DFT results

C5Si3W2 [Imm2, orthorhombic], [010] axis strained uniaxially by +3% | r²SCAN (remark: doubtful: the cells may differ in a second way, such as a distortion that only some of them made, so their differences needn't come from the stated change) | cell length a: 3.045 Å | c-axis lattice parameter: 4.693 Å | volumetric mass density: 7.458 g/cm³ | average distance from each atom to its closest neighbor: 1.902 Å | d_min(C–first shell): 1.880 Å | longest C–neighbour distance in the first coordination sphere: 2.117 Å
In3Y3Zn2 [P-62m, hexagonal] | WC | calculated band gap: 0.00 eV
Ni7Pt2 [P-31m, trigonal] | MACE-MPA-0 (machine-learned potential) | elastic constant C44: 79.75 GPa | νH: 0.322 | isotropic aggregate VP: 5.218 km/s | polycrystalline shear wave velocity: 2.673 km/s | Debye temperature ΘD from the average sound velocity: 387.1 K
CdMgSe6Zn4 [P3m1, trigonal] | PBEsol | harmonic mean of the directional hole effective masses: 0.342 m0
Ag2CdSe4Sn [Aem2, orthorhombic] | r²SCAN | ΔHf: -0.34 eV atom⁻¹; vs measured: Ag2CdSe4Sn (orthorhombic, Cmc21): formation enthalpy = -300.8 kJ/mol (298 K, EMF)
BaCdO2 [P4/mmm, tetragonal] | r²SCAN | bulk modulus B: 93 GPa
Rh8AgAu [P2/m] | PBEsol | ΔHf: 0.08 eV atom⁻¹
F6HfLiRb [P312, trigonal] | PBEsol | conduction-band effective mass: 0.61 m0
Sb2Ta3 [R-3m, rhombohedral] | r²SCAN+SOC | electronic DOS in a window of about ±0.2 eV centered on the Fermi energy: 0.468 states/eV per atom
A15 Mo3Si [Pm-3n], +1.5% biaxial strain in the (001) plane | PET-OMAD-S (machine-learned potential) | total energy per atom referenced to zero strain: 10.60 meV atom⁻¹ | mean in-plane normal stress in the tension-positive convention: 7.722 GPa
AlLiNi2 [P4/mmm, tetragonal] | HSE06 (remark: without LO-TO splitting) | highest phonon wavenumber at q = 0 (without LO–TO splitting): 471 1/cm
Zr5Tl [Cmmm], +2.4% biaxial strain in the (010) plane | r²SCAN | longest Zr–neighbour distance in the first coordination sphere: 3.222 Å | perpendicular strain ε⊥ along the (010) normal: -3.277 %